Calculations on In substituting for Tl (InTl) in CaTl2O4 (Cmcm) (1 in 12) with r²SCAN yield a substitution energy of -2.60 eV.

With r²SCAN, we obtain for Zn substituting for Ru in RuAl2 (Fddd) (1 in 8) a substitution energy of 3.81 eV.

With r²SCAN+D3(BJ), we obtain for Cu substituting for Zn in Cd3ZnSSe3 (Amm2) (1 in 4) a substitution energy of 1.91 eV.

With MACE-MPA-0 (machine-learned potential), we obtain for Ru substituting for Cd (RuCd) in rock-salt cadmium sulfide (1 in 27) a substitution energy of 1.47 eV.

Calculations on F substituting for O (FO) in BaSrHfNbO6 (F-43m) (1 in 24) with HSE (remark: doubtful: it includes the strain energy of another functional's geometry) yield a substitution energy of 1.15 eV.

With r²SCAN-L, we obtain for Pt substituting for Ni (PtNi) in YRh2NiSi2 (Imma) (1 in 6) (remark: doubtful: it includes the strain energy of another functional's geometry) a substitution energy of -0.29 eV.

With GGA-PBEsol, we obtain for As substituting for P in hexagonal BiPO4 (P3121) (1 in 6) a substitution energy of 3.97 eV.

Calculations on Zr substituting for Ta (ZrTa) in HfTaAg (P4/nmm) (1 in 8) with optB88-vdW (remark: doubtful: it includes the strain energy of another functional's geometry) yield a substitution energy of 0.23 eV.

With HSE, we obtain for Pd substituting for Rh (PdRh) in Ca2Rh3P (R-3m) (1 in 12) a substitution energy of -0.19 eV.

Calculations on As substituting for O (site 2 of 2) in Ag4TeO4S (P213) (1 in 16) with HSE (remark: doubtful: it includes the strain energy of another functional's geometry) yield a substitution energy of 3.84 eV.

Calculations on As substituting for Sb (AsSb) in Sc3Sb2Te (C2/m) (1 in 10) with GGA-PBEsol yield a substitution energy of -0.80 eV.

Calculations on Ge substituting for C (GeC) in Mn2ZnC (R-3m) (1 in 7) with GGA-PBEsol yield a substitution energy of 2.93 eV.

With r²SCAN+rVV10, we obtain for Sr substituting for La (SrLa) in La2NiAl4Ge2 (I4/mmm) (1 in 8) a substitution energy of 0.68 eV.

Calculations on Sn substituting for Sb (SnSb) (next to 4 Ga and 2 Sb) in ordered In0.4Ga0.6Sb (F222) (1 in 15) with r²SCAN+SOC (remark: doubtful: it includes the strain energy of another functional's geometry) yield a substitution energy of 0.07 eV.

Calculations on Si substituting for C in La6In2CO (Fm-3m) (1 in 4) with GGA-PBEsol (remark: doubtful) yield a substitution energy of 1.18 eV.

With PET-MAD-S 1.6 (machine-learned potential), we obtain for F substituting for B in Pt2B (P63/mmc) (1 in 8) a substitution energy of 0.94 eV.

With HSE, we obtain for S substituting for B (SB) in Fe7B3 (P6_3mc) (1 in 12) (remark: doubtful: it includes the strain energy of another functional's geometry) a substitution energy of 0.82 eV.

With r²SCAN+SOC, we obtain for Al substituting for In (AlIn) in Ti4InSnC2 (P-6m2) (1 in 4) (remark: doubtful: it includes the strain energy of another functional's geometry) a substitution energy of 0.11 eV.

With r²SCAN, we obtain for Pb substituting for Ga (PbGa) in 3R-silver gallium oxide (1 in 13) a substitution energy of 4.25 eV.

With mBEEF, we obtain for Zr substituting for Sr (ZrSr) (4-fold site) in Sr3Mg2 (P4/mbm) (1 in 18) (remark: doubtful: it includes the strain energy of another functional's geometry) a substitution energy of 2.16 eV.

Calculations on As substituting for C in Y2CSe (P63/mmc) (1 in 8) with r²SCAN+D3(BJ) yield a substitution energy of -1.68 eV.

With GGA-PBEsol, we obtain for Sb substituting for Te (SbTe) in cesium tellurite (P3) (1 in 6) a substitution energy of 0.77 eV.

With GGA-PBEsol, we obtain for Zn substituting for Ga in In3Ga2AlAs6 (Pmm2) (1 in 4) (remark: doubtful) a substitution energy of 0.65 eV.

With MACE-MPA-0 (machine-learned potential), we obtain for Ni substituting for Co (NiCo) (next to 2 Cu and 6 Sn) in Co2AuCu3Sn6 (P312) (1 in 6) a substitution energy of -0.42 eV.

With optB88-vdW, we obtain for Zr substituting for Ti (ZrTi) in 1T-titanium disulfide (1 in 9) (remark: doubtful: it includes the strain energy of another functional's geometry) a substitution energy of -0.50 eV.

Calculations on vanadium substituting for Nb in HfTaNb (P3m1) (1 in 9) with r²SCAN+D3(BJ)-ATM+SOC (remark: doubtful: it includes the strain energy of another functional's geometry) yield a substitution energy of 0.34 eV.

Calculations on Sr substituting for Y (SrY) in YAg2Si2 (I4/mmm) (1 in 5) with PET-OMat-S (machine-learned potential) yield a substitution energy of 0.61 eV.

With HSE, we obtain for In substituting for Cd (InCd) (site 2 of 2) in Cd2AlBiO6 (R3) (1 in 8) a substitution energy of -0.62 eV.

With HSE, we obtain for Al substituting for Ga (site 1 of 2) in AgGa2Se4 (I-4) (1 in 10) (remark: doubtful: it relaxed to a cell whose proportions differ from the given one's by over 8%) a substitution energy of -0.70 eV.

With r²SCAN, we obtain for Al substituting for Mg (AlMg) (next to 4 Ag and 4 Mg) in Mg2LaAg (F-43m) (1 in 16) a substitution energy of -0.23 eV.

Calculations on Ti substituting for In (TiIn) in Li2InAlSe4 (I-42m) (1 in 4) with GGA-PBEsol yield a substitution energy of -0.41 eV.

With GGA-PBEsol, we obtain for Pt substituting for Au (Pt_{Au}) in Ti2VAu (P4/mmm) (1 in 8) a substitution energy of -1.01 eV.